Relaxed structures from a DFT study of AlEt3 adsorbed on fluorinated rutile SnO2(110), with 4.7 terminal F and 4.7 bridging F per nm²

They can include metastable forms and reference structures, such as a clean host or a free molecule. Learned potentials proposed many of the starting structures, and made any amorphous part.

A slab (AlC6F24H15O84Sn48), relaxed in r2SCAN+rVV10 with the first 78 atoms held:
178
Lattice="11.7086 0 0 4.0184 10.9974 0 0 0 35" pbc="T T F"
F 2.622 1.834 5.001
F 5.241 3.667 5.001
F 7.865 5.499 5.001
F 10.487 7.33 5.001
F 13.108 9.16 5.001
F 4.019 10.996 5
F 7.162 0.92 5.77
F 9.783 2.751 5.77
F 12.404 4.586 5.769
F 3.317 6.419 5.77
F 5.939 8.251 5.77
F 8.559 10.085 5.769
Sn 11.705 0.003 6.897
Sn 2.618 1.837 6.897
Sn 5.239 3.67 6.898
Sn 7.86 5.502 6.898
Sn 10.481 7.336 6.897
Sn 13.102 9.168 6.897
O 9.626 0.186 7.003
O 4.697 1.655 7.011
O 12.247 2.019 7.004
O 7.318 3.487 7.01
O 3.159 3.853 7.006
O 9.939 5.321 7.011
O 5.781 5.686 7.006
O 12.559 7.154 7.012
O 8.402 7.519 7.005
O 3.473 8.987 7.01
O 11.023 9.352 7.005
O 6.094 10.82 7.011
Sn 5.851 0.004 7.1
Sn 8.472 1.837 7.101
Sn 11.093 3.67 7.098
Sn 13.714 5.503 7.1
Sn 4.627 7.336 7.1
Sn 7.248 9.169 7.099
O 7.161 0.921 8.353
O 9.782 2.755 8.352
O 12.402 4.587 8.352
O 3.316 6.42 8.352
O 5.937 8.254 8.352
O 8.558 10.087 8.352
O 11.704 0.006 8.982
O 2.617 1.838 8.983
O 5.239 3.671 8.984
O 7.86 5.503 8.984
O 10.481 7.336 8.983
O 13.102 9.17 8.983
Sn 1.308 0.92 10.277
Sn 3.929 2.753 10.277
Sn 6.55 4.586 10.278
Sn 9.171 6.419 10.278
Sn 11.792 8.252 10.277
Sn 14.413 10.085 10.277
O 9.217 0.771 10.363
Sn 7.162 0.921 10.416
O 5.106 1.071 10.364
O 11.839 2.604 10.364
Sn 9.783 2.753 10.415
O 7.727 2.903 10.363
O 2.751 4.437 10.364
Sn 12.404 4.586 10.414
O 10.348 4.736 10.364
O 5.373 6.27 10.362
Sn 3.317 6.42 10.415
O 12.969 6.569 10.362
O 7.994 8.103 10.363
Sn 5.938 8.252 10.415
O 3.882 8.402 10.363
O 10.614 9.936 10.362
Sn 8.559 10.085 10.415
O 6.503 10.235 10.362
O 11.706 0.004 11.594
O 2.618 1.837 11.595
O 5.239 3.671 11.595
O 7.86 5.504 11.595
O 10.482 7.336 11.595
O 13.102 9.169 11.594
O 9.796 2.764 12.45
O 7.146 0.911 12.451
O 12.42 4.597 12.469
O 3.319 6.418 12.476
O 5.939 8.25 12.476
O 8.545 10.075 12.471
Sn 11.705 0.004 13.632
Sn 2.617 1.835 13.634
Sn 5.237 3.668 13.626
Sn 7.863 5.505 13.625
Sn 10.484 7.337 13.635
Sn 13.103 9.168 13.633
O 9.646 0.158 13.713
O 4.673 1.683 13.723
Sn 8.471 1.836 13.702
O 12.269 1.989 13.727
O 7.298 3.517 13.715
O 3.183 3.817 13.742
O 9.921 5.353 13.725
O 12.539 7.189 13.741
O 8.429 7.485 13.743
O 3.448 9.023 13.745
O 11.046 9.321 13.729
O 6.068 10.852 13.743
Sn 11.112 3.682 13.752
Sn 2.012 5.506 13.799
O 5.808 5.647 13.751
Sn 4.628 7.335 13.789
Sn 7.244 9.165 13.8
Sn 9.853 10.99 13.759
O 9.772 2.742 15.045
O 7.175 0.931 15.055
O 12.39 4.58 15.124
O 3.316 6.422 15.118
O 5.936 8.254 15.118
O 8.571 10.095 15.127
O 11.675 0.038 15.74
O 2.617 1.828 15.74
O 5.259 3.623 15.725
O 7.895 5.469 15.726
O 10.49 7.339 15.742
O 13.081 9.206 15.742
Sn 6.539 4.601 16.931
Sn 1.31 0.909 16.985
Sn 3.921 2.754 16.977
Sn 9.793 2.754 17.049
Sn 9.173 6.425 16.975
Sn 11.8 8.249 16.991
Sn 14.423 10.07 16.98
Sn 7.154 0.923 17.066
O 2.77 4.401 17.132
O 5.395 6.235 17.099
O 12.95 6.598 17.148
O 8.022 8.07 17.128
O 3.864 8.429 17.136
O 6.482 10.26 17.148
O 9.223 0.758 17.244
O 5.118 1.114 17.194
O 11.827 2.558 17.187
O 7.72 2.927 17.215
Sn 12.409 4.589 17.207
O 10.3 4.737 17.188
Sn 3.32 6.417 17.197
Sn 5.94 8.245 17.196
O 10.666 9.938 17.205
Sn 8.556 10.079 17.21
F 2.617 1.836 18.343
F 5.269 3.664 18.332
F 7.847 5.485 18.341
F 10.479 7.331 18.346
F 11.693 0.007 18.355
F 13.109 9.181 18.36
F 12.335 4.545 19.129
F 3.358 6.375 19.115
F 5.972 8.181 19.115
F 8.613 10.115 19.131
F 9.615 2.655 19.246
F 7.298 1.166 19.299
H 7.441 3.672 19.894
Al 8.45 1.954 20.295
H 6.12 5.624 20.488
H 5.205 4.136 20.742
H 8.666 5.603 20.843
H 13.592 10.144 20.792
H 10.937 0.254 20.893
C 7.364 3.922 20.978
C 6.058 4.715 21.088
H 9.531 4.136 21.194
C 8.613 4.686 21.434
C 14.083 10.879 21.433
H 7.218 3.01 21.602
C 9.111 1.022 21.838
H 5.885 4.996 22.126
H 14.451 10.342 22.31
H 8.265 0.623 22.41
H 9.622 1.724 22.506
C 8.599 5.003 22.922
H 9.529 5.491 23.212
H 7.78 5.672 23.184
H 8.498 4.093 23.52

A slab (AlC6F24H15O84Sn48), relaxed in r2SCAN+rVV10 with the first 78 atoms held:
178
Lattice="11.7086 0 0 4.0184 10.9974 0 0 0 35" pbc="T T F"
F 2.622 1.834 5.001
F 5.241 3.667 5.001
F 7.865 5.499 5.001
F 10.487 7.33 5.001
F 13.108 9.16 5.001
F 4.019 10.996 5
F 7.162 0.92 5.77
F 9.783 2.751 5.77
F 12.404 4.586 5.769
F 3.317 6.419 5.77
F 5.939 8.251 5.77
F 8.559 10.085 5.769
Sn 11.705 0.003 6.897
Sn 2.618 1.837 6.897
Sn 5.239 3.67 6.898
Sn 7.86 5.502 6.898
Sn 10.481 7.336 6.897
Sn 13.102 9.168 6.897
O 9.626 0.186 7.003
O 4.697 1.655 7.011
O 12.247 2.019 7.004
O 7.318 3.487 7.01
O 3.159 3.853 7.006
O 9.939 5.321 7.011
O 5.781 5.686 7.006
O 12.559 7.154 7.012
O 8.402 7.519 7.005
O 3.473 8.987 7.01
O 11.023 9.352 7.005
O 6.094 10.82 7.011
Sn 5.851 0.004 7.1
Sn 8.472 1.837 7.101
Sn 11.093 3.67 7.098
Sn 13.714 5.503 7.1
Sn 4.627 7.336 7.1
Sn 7.248 9.169 7.099
O 7.161 0.921 8.353
O 9.782 2.755 8.352
O 12.402 4.587 8.352
O 3.316 6.42 8.352
O 5.937 8.254 8.352
O 8.558 10.087 8.352
O 11.704 0.006 8.982
O 2.617 1.838 8.983
O 5.239 3.671 8.984
O 7.86 5.503 8.984
O 10.481 7.336 8.983
O 13.102 9.17 8.983
Sn 1.308 0.92 10.277
Sn 3.929 2.753 10.277
Sn 6.55 4.586 10.278
Sn 9.171 6.419 10.278
Sn 11.792 8.252 10.277
Sn 14.413 10.085 10.277
O 9.217 0.771 10.363
Sn 7.162 0.921 10.416
O 5.106 1.071 10.364
O 11.839 2.604 10.364
Sn 9.783 2.753 10.415
O 7.727 2.903 10.363
O 2.751 4.437 10.364
Sn 12.404 4.586 10.414
O 10.348 4.736 10.364
O 5.373 6.27 10.362
Sn 3.317 6.42 10.415
O 12.969 6.569 10.362
O 7.994 8.103 10.363
Sn 5.938 8.252 10.415
O 3.882 8.402 10.363
O 10.614 9.936 10.362
Sn 8.559 10.085 10.415
O 6.503 10.235 10.362
O 11.706 0.004 11.594
O 2.618 1.837 11.595
O 5.239 3.671 11.595
O 7.86 5.504 11.595
O 10.482 7.336 11.595
O 13.102 9.169 11.594
O 5.923 8.242 12.449
O 7.178 0.93 12.471
O 9.785 2.751 12.476
O 12.405 4.583 12.476
O 3.302 6.407 12.469
O 8.575 10.096 12.451
Sn 11.704 0.002 13.625
Sn 2.621 1.838 13.626
Sn 5.242 3.67 13.635
Sn 7.861 5.502 13.632
Sn 10.483 7.334 13.632
Sn 13.101 9.167 13.634
O 9.65 0.15 13.744
O 4.679 1.686 13.722
O 7.296 3.523 13.742
O 3.186 3.818 13.744
O 9.914 5.356 13.745
O 5.803 5.654 13.728
O 12.536 7.186 13.739
O 8.424 7.49 13.715
O 3.45 9.014 13.724
Sn 7.25 9.169 13.7
O 11.045 9.32 13.73
O 6.074 10.848 13.713
Sn 5.869 0.016 13.758
Sn 8.478 1.84 13.8
O 12.275 1.981 13.751
Sn 11.094 3.669 13.789
Sn 13.709 5.498 13.799
Sn 4.609 7.322 13.752
O 5.952 8.258 15.044
O 7.148 0.912 15.127
O 9.783 2.756 15.118
O 12.402 4.589 15.118
O 3.327 6.432 15.124
O 8.544 10.077 15.053
O 2.658 1.799 15.728
O 5.249 3.665 15.741
O 7.839 5.541 15.741
O 10.458 7.366 15.741
O 13.099 9.159 15.742
O 4.039 10.956 15.726
Sn 1.3 0.934 16.936
Sn 3.93 2.76 16.981
Sn 6.56 4.577 16.985
Sn 9.184 6.403 16.976
Sn 5.936 8.237 17.047
Sn 11.792 8.243 16.992
Sn 14.409 10.086 16.973
O 9.239 0.732 17.125
O 11.866 2.571 17.096
O 7.712 2.93 17.15
O 2.78 4.406 17.132
O 10.329 4.76 17.138
O 12.949 6.597 17.15
Sn 8.559 10.094 17.062
Sn 7.169 0.92 17.209
O 5.062 1.073 17.195
Sn 9.791 2.747 17.197
Sn 12.406 4.581 17.197
O 5.418 6.262 17.182
Sn 3.312 6.414 17.206
O 8.008 8.091 17.239
O 3.901 8.447 17.198
O 10.595 9.888 17.201
O 6.481 10.243 17.22
F 0.018 0.019 18.335
F 2.613 1.808 18.338
F 5.241 3.67 18.345
F 13.107 9.169 18.346
F 7.864 5.52 18.355
F 10.462 7.335 18.361
F 7.119 0.874 19.13
F 9.835 2.691 19.116
F 12.434 4.535 19.115
F 3.38 6.473 19.13
F 6.121 8.304 19.25
F 8.29 10.034 19.28
H 5.794 10.541 19.931
H 3.637 8.999 20.055
Al 7.239 9.112 20.276
H 11.97 1.289 20.631
H 1.917 1.878 20.693
H 7.808 6.104 20.848
H 14.668 10.411 20.886
C 3.501 9.476 21.026
C 5.739 10.728 21.026
C 1.218 1.175 21.139
H 6.754 10.738 21.486
H 9.103 8.144 21.591
H 14.585 8.807 21.618
C 8.016 8.103 21.719
C 4.84 9.691 21.718
C 7.545 6.638 21.761
H 5.345 8.718 21.808
H 6.462 6.558 21.878
H 1.087 1.427 22.192
H 8.006 6.103 22.593
H 7.816 8.595 22.677
H 4.701 10.03 22.749

A slab (AlC6F24H15O84Sn48), relaxed in r2SCAN+rVV10 with the first 78 atoms held:
178
Lattice="11.7086 0 0 4.0184 10.9974 0 0 0 35" pbc="T T F"
F 2.622 1.834 5.001
F 5.241 3.667 5.001
F 7.865 5.499 5.001
F 10.487 7.33 5.001
F 13.108 9.16 5.001
F 4.019 10.996 5
F 7.162 0.92 5.77
F 9.783 2.751 5.77
F 12.404 4.586 5.769
F 3.317 6.419 5.77
F 5.939 8.251 5.77
F 8.559 10.085 5.769
Sn 11.705 0.003 6.897
Sn 2.618 1.837 6.897
Sn 5.239 3.67 6.898
Sn 7.86 5.502 6.898
Sn 10.481 7.336 6.897
Sn 13.102 9.168 6.897
O 9.626 0.186 7.003
O 4.697 1.655 7.011
O 12.247 2.019 7.004
O 7.318 3.487 7.01
O 3.159 3.853 7.006
O 9.939 5.321 7.011
O 5.781 5.686 7.006
O 12.559 7.154 7.012
O 8.402 7.519 7.005
O 3.473 8.987 7.01
O 11.023 9.352 7.005
O 6.094 10.82 7.011
Sn 5.851 0.004 7.1
Sn 8.472 1.837 7.101
Sn 11.093 3.67 7.098
Sn 13.714 5.503 7.1
Sn 4.627 7.336 7.1
Sn 7.248 9.169 7.099
O 7.161 0.921 8.353
O 9.782 2.755 8.352
O 12.402 4.587 8.352
O 3.316 6.42 8.352
O 5.937 8.254 8.352
O 8.558 10.087 8.352
O 11.704 0.006 8.982
O 2.617 1.838 8.983
O 5.239 3.671 8.984
O 7.86 5.503 8.984
O 10.481 7.336 8.983
O 13.102 9.17 8.983
Sn 1.308 0.92 10.277
Sn 3.929 2.753 10.277
Sn 6.55 4.586 10.278
Sn 9.171 6.419 10.278
Sn 11.792 8.252 10.277
Sn 14.413 10.085 10.277
O 9.217 0.771 10.363
Sn 7.162 0.921 10.416
O 5.106 1.071 10.364
O 11.839 2.604 10.364
Sn 9.783 2.753 10.415
O 7.727 2.903 10.363
O 2.751 4.437 10.364
Sn 12.404 4.586 10.414
O 10.348 4.736 10.364
O 5.373 6.27 10.362
Sn 3.317 6.42 10.415
O 12.969 6.569 10.362
O 7.994 8.103 10.363
Sn 5.938 8.252 10.415
O 3.882 8.402 10.363
O 10.614 9.936 10.362
Sn 8.559 10.085 10.415
O 6.503 10.235 10.362
O 11.706 0.004 11.594
O 2.618 1.837 11.595
O 5.239 3.671 11.595
O 7.86 5.504 11.595
O 10.482 7.336 11.595
O 13.102 9.169 11.594
O 7.177 0.931 12.45
O 8.543 10.075 12.45
O 9.798 2.766 12.47
O 12.403 4.59 12.476
O 3.315 6.422 12.476
O 5.922 8.242 12.47
Sn 11.707 0.006 13.635
Sn 2.617 1.838 13.632
Sn 5.239 3.671 13.632
Sn 7.859 5.503 13.636
Sn 10.479 7.335 13.628
Sn 13.104 9.17 13.626
Sn 5.851 0.004 13.698
O 9.65 0.158 13.724
O 4.677 1.684 13.714
O 12.273 1.986 13.74
O 7.297 3.519 13.729
O 3.186 3.816 13.746
O 9.914 5.355 13.745
O 5.804 5.651 13.743
O 8.422 7.487 13.723
O 3.449 9.022 13.744
O 11.044 9.322 13.713
O 6.073 10.85 13.728
Sn 8.491 1.851 13.753
Sn 11.099 3.674 13.8
Sn 13.714 5.504 13.789
O 12.533 7.192 13.751
Sn 4.622 7.333 13.8
Sn 7.23 9.156 13.755
O 7.149 0.911 15.044
O 8.574 10.093 15.048
O 9.773 2.742 15.125
O 12.405 4.585 15.118
O 3.317 6.418 15.118
O 5.952 8.259 15.126
O 11.707 0.013 15.742
O 2.642 1.804 15.74
O 5.262 3.634 15.739
O 7.855 5.508 15.743
O 10.445 7.374 15.732
O 13.077 9.214 15.729
Sn 11.8 8.239 16.944
Sn 1.306 0.929 16.99
Sn 7.166 0.932 17.047
Sn 3.916 2.77 16.973
Sn 6.542 4.594 16.985
Sn 9.172 6.414 16.984
Sn 14.418 10.083 16.976
O 11.859 2.575 17.146
O 2.771 4.412 17.13
O 10.321 4.766 17.137
O 5.392 6.242 17.145
O 12.944 6.601 17.102
O 3.863 8.439 17.128
Sn 8.553 10.081 17.054
O 9.2 0.724 17.197
O 5.094 1.084 17.227
Sn 9.788 2.757 17.208
O 7.681 2.909 17.184
Sn 12.404 4.59 17.197
Sn 3.311 6.424 17.196
O 8.042 8.102 17.198
Sn 5.933 8.251 17.209
O 10.63 9.925 17.232
O 6.519 10.28 17.192
F 11.7 0.004 18.347
F 7.859 5.504 18.348
F 13.085 9.155 18.338
F 2.64 1.835 18.358
F 5.236 3.65 18.355
F 10.492 7.362 18.352
F 9.718 2.695 19.131
F 12.384 4.619 19.114
F 3.287 6.461 19.114
F 5.995 8.295 19.13
F 6.979 0.854 19.249
F 8.75 10.199 19.263
H 11.078 9.615 19.868
H 9.239 0.17 20.242
Al 5.824 0.075 20.258
H 11.884 8.383 20.605
H 5.822 3.098 20.847
H 9.47 7.954 20.861
C 11.241 9.218 20.902
H 13.989 9.694 20.892
C 13.398 10.575 21.148
H 4.06 1.368 21.389
C 9.975 8.637 21.541
C 5.11 1.192 21.655
H 9.959 0.188 21.84
C 5.852 2.534 21.779
C 12.07 10.171 21.775
H 9.242 9.385 21.869
H 6.905 2.399 22.038
H 7.483 0.074 22.054
H 10.259 8.091 22.441
H 5.084 0.675 22.618
H 5.401 3.159 22.552
H 12.235 9.655 22.725

A slab (AlC6F24H15O84Sn48), relaxed in r2SCAN+rVV10 with the first 78 atoms held:
178
Lattice="11.7086 0 0 4.0184 10.9974 0 0 0 35" pbc="T T F"
F 2.622 1.834 5.001
F 5.241 3.667 5.001
F 7.865 5.499 5.001
F 10.487 7.33 5.001
F 13.108 9.16 5.001
F 4.019 10.996 5
F 7.162 0.92 5.77
F 9.783 2.751 5.77
F 12.404 4.586 5.769
F 3.317 6.419 5.77
F 5.939 8.251 5.77
F 8.559 10.085 5.769
Sn 11.705 0.003 6.897
Sn 2.618 1.837 6.897
Sn 5.239 3.67 6.898
Sn 7.86 5.502 6.898
Sn 10.481 7.336 6.897
Sn 13.102 9.168 6.897
O 9.626 0.186 7.003
O 4.697 1.655 7.011
O 12.247 2.019 7.004
O 7.318 3.487 7.01
O 3.159 3.853 7.006
O 9.939 5.321 7.011
O 5.781 5.686 7.006
O 12.559 7.154 7.012
O 8.402 7.519 7.005
O 3.473 8.987 7.01
O 11.023 9.352 7.005
O 6.094 10.82 7.011
Sn 5.851 0.004 7.1
Sn 8.472 1.837 7.101
Sn 11.093 3.67 7.098
Sn 13.714 5.503 7.1
Sn 4.627 7.336 7.1
Sn 7.248 9.169 7.099
O 7.161 0.921 8.353
O 9.782 2.755 8.352
O 12.402 4.587 8.352
O 3.316 6.42 8.352
O 5.937 8.254 8.352
O 8.558 10.087 8.352
O 11.704 0.006 8.982
O 2.617 1.838 8.983
O 5.239 3.671 8.984
O 7.86 5.503 8.984
O 10.481 7.336 8.983
O 13.102 9.17 8.983
Sn 1.308 0.92 10.277
Sn 3.929 2.753 10.277
Sn 6.55 4.586 10.278
Sn 9.171 6.419 10.278
Sn 11.792 8.252 10.277
Sn 14.413 10.085 10.277
O 9.217 0.771 10.363
Sn 7.162 0.921 10.416
O 5.106 1.071 10.364
O 11.839 2.604 10.364
Sn 9.783 2.753 10.415
O 7.727 2.903 10.363
O 2.751 4.437 10.364
Sn 12.404 4.586 10.414
O 10.348 4.736 10.364
O 5.373 6.27 10.362
Sn 3.317 6.42 10.415
O 12.969 6.569 10.362
O 7.994 8.103 10.363
Sn 5.938 8.252 10.415
O 3.882 8.402 10.363
O 10.614 9.936 10.362
Sn 8.559 10.085 10.415
O 6.503 10.235 10.362
O 11.706 0.004 11.594
O 2.618 1.837 11.595
O 5.239 3.671 11.595
O 7.86 5.504 11.595
O 10.482 7.336 11.595
O 13.102 9.169 11.594
O 7.177 0.93 12.45
O 9.798 2.765 12.47
O 12.403 4.589 12.475
O 3.315 6.422 12.476
O 5.922 8.242 12.47
O 8.544 10.074 12.45
Sn 11.707 0.006 13.634
Sn 2.618 1.838 13.632
Sn 5.239 3.671 13.633
Sn 7.858 5.502 13.635
Sn 10.479 7.334 13.627
Sn 13.104 9.17 13.626
Sn 5.851 0.004 13.7
O 9.65 0.158 13.724
O 4.677 1.683 13.713
O 12.273 1.987 13.741
O 7.297 3.518 13.728
O 3.186 3.816 13.745
O 9.914 5.355 13.743
O 5.803 5.65 13.742
O 12.534 7.192 13.75
O 8.421 7.486 13.725
O 3.45 9.022 13.743
O 11.044 9.322 13.714
O 6.073 10.85 13.727
Sn 8.49 1.849 13.755
Sn 11.099 3.674 13.799
Sn 13.714 5.503 13.788
Sn 4.622 7.333 13.8
Sn 7.231 9.157 13.756
O 7.148 0.91 15.049
O 9.771 2.743 15.125
O 12.406 4.586 15.117
O 3.316 6.417 15.117
O 5.952 8.259 15.126
O 8.573 10.094 15.051
O 11.709 0.011 15.739
O 2.647 1.802 15.74
O 5.262 3.63 15.741
O 7.853 5.503 15.741
O 10.446 7.373 15.729
O 13.079 9.214 15.727
Sn 11.801 8.238 16.939
Sn 1.306 0.93 16.986
Sn 3.918 2.768 16.978
Sn 6.542 4.591 16.987
Sn 9.17 6.412 16.978
Sn 14.421 10.083 16.974
Sn 7.169 0.926 17.055
O 11.86 2.576 17.141
O 2.771 4.411 17.131
O 10.321 4.766 17.129
O 5.391 6.24 17.145
O 12.945 6.602 17.103
O 3.863 8.437 17.126
Sn 8.551 10.081 17.059
O 9.203 0.725 17.189
O 5.098 1.082 17.243
Sn 9.788 2.757 17.207
O 7.679 2.905 17.193
Sn 12.403 4.59 17.196
Sn 3.312 6.422 17.196
O 8.041 8.101 17.194
Sn 5.932 8.249 17.208
O 10.627 9.918 17.232
O 6.518 10.28 17.195
F 11.702 0.004 18.343
F 7.861 5.504 18.345
F 10.488 7.351 18.342
F 13.089 9.166 18.339
F 2.631 1.837 18.355
F 5.235 3.656 18.357
F 9.728 2.706 19.128
F 12.383 4.628 19.113
F 3.279 6.466 19.115
F 5.991 8.292 19.129
F 7.021 0.768 19.271
F 8.754 10.179 19.282
H 10.922 9.356 19.898
H 11.93 8.126 20.316
Al 9.938 10.922 20.275
H 4.667 2.601 20.687
C 11.368 8.911 20.833
H 12.937 10.385 20.759
H 3.383 1.418 20.919
H 9.612 7.67 21.112
C 4.248 1.882 21.395
C 12.371 9.841 21.52
C 10.304 8.263 21.71
C 5.29 0.835 21.845
H 13.877 8.316 21.803
H 11.853 10.59 22.133
H 3.88 2.456 22.248
H 6.127 1.327 22.349
H 9.73 8.991 22.288
H 10.783 7.592 22.421
C 13.338 9.055 22.399
H 4.847 0.15 22.572
H 14.07 9.723 22.852
H 12.819 8.533 23.205

A slab (AlC6F24H15O84Sn48), relaxed in r2SCAN+rVV10 with the first 78 atoms held:
178
Lattice="11.7086 0 0 4.0184 10.9974 0 0 0 35" pbc="T T F"
F 2.622 1.834 5.001
F 5.241 3.667 5.001
F 7.865 5.499 5.001
F 10.487 7.33 5.001
F 13.108 9.16 5.001
F 4.019 10.996 5
F 7.162 0.92 5.77
F 9.783 2.751 5.77
F 12.404 4.586 5.769
F 3.317 6.419 5.77
F 5.939 8.251 5.77
F 8.559 10.085 5.769
Sn 11.705 0.003 6.897
Sn 2.618 1.837 6.897
Sn 5.239 3.67 6.898
Sn 7.86 5.502 6.898
Sn 10.481 7.336 6.897
Sn 13.102 9.168 6.897
O 9.626 0.186 7.003
O 4.697 1.655 7.011
O 12.247 2.019 7.004
O 7.318 3.487 7.01
O 3.159 3.853 7.006
O 9.939 5.321 7.011
O 5.781 5.686 7.006
O 12.559 7.154 7.012
O 8.402 7.519 7.005
O 3.473 8.987 7.01
O 11.023 9.352 7.005
O 6.094 10.82 7.011
Sn 5.851 0.004 7.1
Sn 8.472 1.837 7.101
Sn 11.093 3.67 7.098
Sn 13.714 5.503 7.1
Sn 4.627 7.336 7.1
Sn 7.248 9.169 7.099
O 7.161 0.921 8.353
O 9.782 2.755 8.352
O 12.402 4.587 8.352
O 3.316 6.42 8.352
O 5.937 8.254 8.352
O 8.558 10.087 8.352
O 11.704 0.006 8.982
O 2.617 1.838 8.983
O 5.239 3.671 8.984
O 7.86 5.503 8.984
O 10.481 7.336 8.983
O 13.102 9.17 8.983
Sn 1.308 0.92 10.277
Sn 3.929 2.753 10.277
Sn 6.55 4.586 10.278
Sn 9.171 6.419 10.278
Sn 11.792 8.252 10.277
Sn 14.413 10.085 10.277
O 9.217 0.771 10.363
Sn 7.162 0.921 10.416
O 5.106 1.071 10.364
O 11.839 2.604 10.364
Sn 9.783 2.753 10.415
O 7.727 2.903 10.363
O 2.751 4.437 10.364
Sn 12.404 4.586 10.414
O 10.348 4.736 10.364
O 5.373 6.27 10.362
Sn 3.317 6.42 10.415
O 12.969 6.569 10.362
O 7.994 8.103 10.363
Sn 5.938 8.252 10.415
O 3.882 8.402 10.363
O 10.614 9.936 10.362
Sn 8.559 10.085 10.415
O 6.503 10.235 10.362
O 11.706 0.004 11.594
O 2.618 1.837 11.595
O 5.239 3.671 11.595
O 7.86 5.504 11.595
O 10.482 7.336 11.595
O 13.102 9.169 11.594
O 7.146 0.911 12.47
O 9.768 2.743 12.45
O 12.419 4.598 12.45
O 3.331 6.431 12.47
O 5.937 8.255 12.476
O 8.557 10.087 12.476
Sn 11.703 0.003 13.626
Sn 2.62 1.839 13.626
Sn 5.24 3.672 13.635
Sn 7.86 5.504 13.632
Sn 10.481 7.337 13.632
Sn 13.101 9.169 13.634
O 9.645 0.156 13.723
O 4.674 1.691 13.744
O 12.268 1.991 13.713
O 7.296 3.519 13.728
Sn 11.094 3.671 13.7
O 3.183 3.824 13.723
O 9.919 5.35 13.713
O 5.807 5.653 13.742
O 12.539 7.185 13.729
O 8.428 7.482 13.746
O 3.448 9.021 13.743
O 11.046 9.316 13.741
O 6.067 10.858 13.75
Sn 5.846 0.001 13.8
Sn 8.454 1.826 13.755
Sn 2.023 5.515 13.757
Sn 4.632 7.34 13.8
Sn 7.248 9.17 13.789
O 9.796 2.765 15.048
O 7.177 0.927 15.126
O 12.39 4.577 15.052
O 3.305 6.409 15.127
O 5.94 8.251 15.117
O 8.56 10.083 15.117
O 11.67 0.043 15.726
O 2.594 1.886 15.727
O 5.238 3.678 15.741
O 7.889 5.468 15.74
O 10.504 7.299 15.739
O 13.096 9.171 15.74
Sn 1.317 0.908 16.939
Sn 3.934 2.751 16.98
Sn 6.546 4.596 16.985
Sn 9.16 6.437 16.975
Sn 11.786 8.258 16.985
Sn 14.414 10.08 16.976
O 5.087 1.107 17.131
Sn 9.773 2.753 17.053
Sn 12.411 4.589 17.061
O 5.393 6.243 17.145
O 8.012 8.076 17.133
O 3.854 8.433 17.127
O 10.635 9.907 17.143
O 6.481 10.269 17.096
O 9.268 0.772 17.199
Sn 7.157 0.918 17.208
O 11.845 2.587 17.229
O 7.739 2.948 17.187
O 2.736 4.392 17.2
O 10.34 4.753 17.248
Sn 3.321 6.424 17.209
O 12.92 6.569 17.196
Sn 5.936 8.259 17.196
Sn 8.555 10.088 17.196
F 0.016 0.02 18.336
F 2.592 1.832 18.336
F 5.238 3.67 18.345
F 13.104 9.172 18.344
F 7.876 5.499 18.354
F 10.478 7.324 18.353
F 7.229 0.958 19.13
F 3.258 6.385 19.131
F 5.909 8.303 19.114
F 8.526 10.125 19.114
F 9.922 2.893 19.268
F 12.237 4.428 19.295
H 12.126 1.977 19.953
H 10 0.449 20.212
Al 11 3.762 20.275
H 8.734 5.888 20.728
H 2.692 1.368 20.828
H 10.254 6.765 20.84
H 4.679 10.726 20.798
C 12.317 1.85 21.037
H 2.399 3.101 20.972
C 10.321 0.272 21.239
C 2.079 2.119 21.325
C 11.822 0.45 21.411
C 9.595 6.077 21.371
H 14.038 10.256 21.502
H 11.708 2.549 21.666
C 10.319 4.776 21.761
H 9.759 0.958 21.881
H 9.646 4.124 22.33
H 9.227 6.598 22.256
H 0.403 0.264 22.449
H 2.265 2.058 22.398
H 11.155 4.998 22.435
